First-principles data

Calculations on ZnCdO2 in Cm with HSE06 yield a calculated minimum direct energy gap of 1.443 eV. With HSE03, we obtain for In3P2As(100) surface in I-4m2 (4.3 Å slab) a calculated minimum direct energy gap of 2.177 eV. With HSE06@PBE, we obtain for LiSbSe2 in Cm (remark: doubtful: the step to a band edge, which was taken from another method's bands, may not hold here) a calculated minimum direct energy gap of 0.373 eV. With PBEsol, we obtain for Ga2PSb(11-20) surface in P3m1 (6.1 Å slab) a calculated minimum direct energy gap of 0.774 eV. Measurements on Bi2SeTe2 (R-3m) find a band gap of 0.3 eV. With RPBE+D3(BJ), we obtain for tetradymite-type Bi2SeTe2 a calculated minimum direct energy gap of 0.329 eV. With PBE, we obtain for In3PAsSb(100) surface in Imm2 (8.9 Å slab) a calculated minimum direct energy gap of 0.569 eV. With HSEsol, we obtain for PbSnBr6 in R3 a calculated minimum direct energy gap of 2.496 eV. Calculations on a 2D sheet of AlPN2 in C2/m (layer count 1) with PBE0@PBE yield a calculated minimum direct energy gap of 4.083 eV.